Computed values

crystal	case	functional	remark	initial-state O 1s core-level shift (CLS) from the mean O binding energy in the defect-free film [eV]	O 1s binding energy shift in the initial-state approximation, relative to the same atom without the defect [eV]
amorphous phase of In-Ga-Zn-O with 1:2:1 cation stoichiometry	O atom (bonded to 3 Ga; 3.58 Å from the defect) at an O vacancy (charge +2; the missing O was bonded to 1 In, 1 Ga and 1 Zn; nearest metals Zn at 2.5 Å, In at 2.8 Å, Ga at 2.9 Å, Ga at 3.2 Å and Zn at 3.3 Å)	r²SCAN	not checked against measurements; a learned potential made the glass; without the cell's charged background, about 0.2 eV higher per unit of positive charge; with the core hole its sign may differ	0.30	-0.13
a-GaZnO (Ga:Zn = 1:5)	O atom (bonded to 3 Ga; 2.74 Å from the defect) at an O vacancy holding two H (charge 0; as two H on metals; the missing O was bonded to 2 Ga and 1 Zn; nearest metals Ga at 1.8 Å, Zn at 2.0 Å, Ga at 2.8 Å, Zn at 3.2 Å and Zn at 3.3 Å)	r²SCAN	not checked against measurements; a learned potential made the glass; includes a lasting rearrangement of the glass; with the core hole its sign may differ	0.55	0.22